Within r2SCAN, AgHf$_2$Zn (No. 99) is found to have an average interband ε₂ between 800 and 2500 nm of 34.